DFT results

Task: estimate the DFT-PBEsol result for the (11-20) surface of NbZrN2 in P-6m2 (9.1 Å film).
Answer: surface energy per unit area 2.69 J/m²

Q: What does MS2 give for the (100) surface of GaBi in P4/nmm (11.7 Å film) (remark: doubtful: it includes the strain energy of another functional's geometry)?
A: The surface energy per unit area is 0.56 J/m².

Q: What does DFT (LDA) give for the (010) surface of TiNbO4 in Cmmm (13.4 Å film)?
A: The surface energy per unit area is 0.78 J/m².

Q: What does RPBE give for the (110) face of rock-salt ScN (9.6 Å slab) (remark: doubtful: it includes the strain energy of another functional's geometry)?
A: The surface energy per unit area is 2.39 J/m².